We ran PBEsol on SrPd₂As₂P₂ (Immm, #71) and found that its cell volume per atom is 20.8 Å^3/atom. We ran r²SCAN on a neutral vacant chlorine site in KCdBiCl₆ (P312, #149) (27-site supercell) and found that its net μ_spin per cell is 1 Bohr magnetons and its maximum local spin moment is 0.379 Bohr magnetons. When neutral antisite hafnium on the palladium sublattice in ScHfIrPd (F4̄3m, #216) (32-site supercell) is calculated with r²SCAN, the mean density of states in a window of roughly ±0.4 eV centred on EF is 0.736 states/eV per atom. We ran LDA on neutral antisite tin on the germanium sublattice (site 1 of 5) in ordered Sn₀.₂₅Ge₀.₆₂₅Si₀.₁₂₅ (Pmm2, #25) (32 atoms per supercell, pure elements as reference) and found that its E_form is 0.18 eV. When a (100)-oriented surface of Ba₂TiSe₄ (I4/mmm, #139) (film thickness 4.9 Å) is calculated with r²SCAN+SOC, the computed band gap Eg is 1.17 eV. When S substituting for P in SrRh2P2 (I4/mmm) (1 in 10) is calculated with r²SCAN+SOC (remark: doubtful: it includes the strain energy of another functional's geometry), the ΔE_sub is 0.05 eV. When the (110) surface of Cu2HgSiS2Se2 (Fmm2) (5.6 Å film) is calculated with PBEsol+D3(BJ) (remark: doubtful: it includes the strain energy of another functional's geometry), the surface formation energy is 0.78 J m⁻². When a neutral vacant zirconium site (next to 2 C and 4 N) in ZrNbCN (Pmm2, #25) (32-site supercell) is calculated with HSE06, the mean density of states in a window of roughly ±0.4 eV centred on EF is 0.265 states/eV per atom. We ran MS-B86bl on Sn substituting for Sb in SbTe5 (P2/m) (1 in 4) and found that its mean density of states in a window of roughly ±0.4 eV centred on EF is 0.434 states/eV per atom. We ran SG4 on Hf substituting for Ta (site 3 of 3) in Ta5Mo4 (P-3m1) (1 in 20) (remark: doubtful: it includes the strain energy of another functional's geometry) and found that its ΔE_sub is 0.53 eV. When a (001)-oriented surface of Pd₆AuIn₅ (Immm, #71) (film thickness 20.5 Å) is calculated with vdW-DF2, the E_vac − EF is 4.77 eV. When a (001)-cut slab of WCr₂ (roughly 13 angstroms thick) is calculated with WC (remark: doubtful), the total magnetic moment per atom is 0.46 μ_B/atom.